Computed values

Q: What does AM05 give for tetragonal AlCd2AuS4 (I-42m)?
A: The ΔE_f is -0.55 eV/atom.

Q: What does PET-OMat-S (machine-learned potential) give for monoclinic In2LaCs3S6 (Cm)?
A: The ΔE_f is -1.16 eV/atom.

Task: estimate the LAK result for TiPtNiZn (I-4m2) (remark: doubtful: it includes the strain energy of another functional's geometry).
Answer: ΔE_f -0.63 eV/atom

Q: What does r²SCAN+SOC give for tetragonal Au4ScZr3 (I4mm)?
A: The ΔE_f is -0.64 eV/atom.

Task: estimate the DFT (PBEsol) result for Cs2CaI3Cl (Immm).
Answer: ΔE_f -1.91 eV/atom

Task: estimate the MACE-MPA-0 (machine-learned potential) result for orthorhombic HfCdCu2Se2Te2 (Fmm2).
Answer: ΔE_f -0.45 eV/atom

Q: What does DFT (PBEsol) give for tetragonal Al2PtRh (I4/mmm)?
A: The ΔE_f is -1.02 eV/atom.

Task: estimate the PET-OMat-S (machine-learned potential) result for orthorhombic GaBNAs (Pmc21).
Answer: ΔE_f -0.17 eV/atom

Task: estimate the DFT (r2SCAN) result for tetragonal CuSrSi (I41md).
Answer: ΔE_f -0.35 eV/atom

Task: estimate the PET-OMat-S (machine-learned potential) result for rhombohedral PdCu2Ir2 (R-3m).
Answer: ΔE_f 0.00 eV/atom

Q: What does MS-B86bl give for tetragonal TaLiN2 (I-42d)?
A: The ΔE_f is -0.88 eV/atom.

Q: What does hybrid DFT (HSE06) give for orthorhombic RuNb4 (Fmmm)?
A: The ΔE_f is -0.09 eV/atom.

Q: What does DFT (r2SCAN) give for monoclinic Lu2C3N6 (C2/m)?
A: The ΔE_f is -0.93 eV/atom.

Task: estimate the DFT (r2SCAN) result for trigonal Sn4Ge7Si (P3m1).
Answer: ΔE_f 0.11 eV/atom

Q: What does DFT (PBEsol) give for tetragonal ScLaO2S (P4mm)?
A: The ΔE_f is -3.17 eV/atom.

Task: estimate the revTPSS result for cubic strontium germanate.
Answer: ΔE_f -2.29 eV/atom

Task: estimate the SCAN+rVV10 result for orthorhombic Cd2MgS3 (Immm).
Answer: ΔE_f -1.04 eV/atom

Q: What does DFT (PBEsol) give for rhombohedral TiAl2CaO6 (R-3)?
A: The ΔE_f is -3.10 eV/atom.

Q: What does hybrid DFT (HSE06) give for monoclinic ZnLi2SiS2Se2 (C2)?
A: The ΔE_f is -1.04 eV/atom.

Task: estimate the BEEF-vdW result for trigonal GeAlSbSe (P3m1).
Answer: ΔE_f -0.32 eV/atom

Q: What does hybrid DFT (HSE06) give for monoclinic ordered ZnSnSb1.5P0.5 (C2)?
A: The ΔE_f is -0.14 eV/atom.

Task: estimate the r²SCAN+D3(BJ) result for BeAgVO4 (I-4).
Answer: ΔE_f -2.15 eV/atom

Q: What does vdW-DF3-opt2 give for rhombohedral ordered Mg0.75Cd0.25Te0.75S0.25 (R3m)?
A: The ΔE_f is -0.88 eV/atom.

Task: estimate the DFT (LDA) result for BeInAlSe2S2 (C2).
Answer: ΔE_f -0.85 eV/atom